Calculated properties

Te2SO7 (Pmn21, orthorhombic) was studied in HSE06, where its calculated smallest direct gap equals 4.65 eV.